DFT results

At the HSE level, MnGe2O6 [P42/mnm] shows a theoretical direct band gap of 3.27 eV, a theoretical E$_g$ (with SOC) of 3.05 eV, a D$_{calc}$ of 5.92 g/cm³ and an energy above the convex hull of competing phases of 2 meV per atom. According to r2SCAN+rVV10, RhH3 [Cmcm] has an E$_f$ of 0.1 eV per atom. According to r²SCAN, IrSi$_2$ [Fm-3m, #225] has a bulk modulus B$_0$ of 201 GPa. According to HSE, Li2CN2 [I4/mmm] has a theoretical direct band gap of 4.89 eV. According to r2SCAN+rVV10, MgBe$_4$Se$_5$ [I-4, #82] has a magnetic moment per atom of 0.0 μ_B/atom. Measurements on MoO3 (orthorhombic MoO3 type, Pnma) find a formation enthalpy of -180.3 kcal/mol (298 K). According to r²SCAN, MoO$_3$ (molybdenum trioxide) [Ama2, #40] has an E$_f$ of -2.0 eV per atom. Experimentally, SnWO4 (phase not stated) has a formation enthalpy of -1163 kJ/mol (298 K). According to r²SCAN, β-tin tungstate has an E$_f$ of -2.0 eV per atom. According to r2SCAN, for the best-conducting or the mean polarisation, MoBe$_2$C$_2$ [P-3m1, #164] (remark: above a zero of ε1 at 0.52 eV that is too damped to count) has a lowest plasmon resonance energy (max-conductivity or avg. polarization) of 23.60 eV.